Calculated properties

Task: estimate the GGA-PBE result for antiperovskite Sc$_{3}$BIn in Pm$\bar{3}$m, No. 221.
Answer: unscreened plasma energy averaged over polarisation directions 2.568 eV, mean ρ$_{0}$ × λ over crystal directions 17.72 10⁻¹⁶ Ω m², Poisson's ratio ν$_{H}$ in the Hill approximation 0.215, longitudinal sound speed in the polycrystalline material 6.006 km/s, transverse elastic wave velocity in the polycrystal 3.619 km/s and Debye temperature from elastic constants 434.4 K